Formula; Space group; System; Functional; Remark; Result
La2BeSiO6; Fm-3m; -; DFT-r2SCAN; -; net magnetic moment μ 0.00 μB/atom
FeV2O6; C2/c, #15; -; r2SCAN+U; -; "shear modulus 30 GPa; Young's modulus of elasticity 77 GPa"
Sc3CoC4; Immm, #71; spin-orbit: if heavy; DFT-r2SCAN; -; "logarithmic average phonon frequency ω_log in r2SCAN, including any spin-orbit correction 34.8 meV; defect-free London length λL calculated with r2SCAN, including the spin-orbit correction if any 73 nm; clean-limit coherence length (r2SCAN, with any SOC correction) 741 nm; λ⟨ω²⟩ (r2SCAN, with any SOC correction) 921 meV²"
FeSbAs; Pmn21, #31; -; DFT-r2SCAN; -; cell volume per atom 18.4 A^3/atom
Na16In4GeTe12; I23; -; DFT-r2SCAN; -; cell volume per atom 30.4 A^3/atom
Pt3Te22; Cm, #8; wavelength: 633, thickness: 10; r2SCAN, for the best-conducting or the mean polarisation; above a zero of ε1 at 5.12 eV that is too damped to count; Epl of the lowest plasmon mode (best-conducting or average polarization) 17.36 eV
KNa11Al4F24; P1; -; DFT-r2SCAN; -; net magnetic moment μ 0.00 μB/atom
Ru3In2Sb5; I-43m; -; r2SCAN+rVV10; -; cell volume per atom 20.5 A^3/atom